GGA-PBEsol run on HgIn4As4Se (space group R3m) finished: min. optical phonon freq. at Γ (imag. as negative) = 21.79 cm-1
MACE-MPA-0+D3(BJ) (machine-learned potential) run on Al4Se4BrClI2 (space group P1) finished: Voigt–Reuss–Hill shear modulus = 8.53 GPa, VRH-averaged elastic modulus E = 21.37 GPa, ν (Hill average) = 0.253